{"compound": "K3H2F", "space_group": "#71", "method": "DFT-r2SCAN", "remark": "without LO-TO splitting", "top optical phonon [cm-1]": 707}
{"compound": "Cd3Hg3S2Se4", "space_group": "#156", "method": "DFT-HSE06", "mean electron mass [m_e]": 0.07}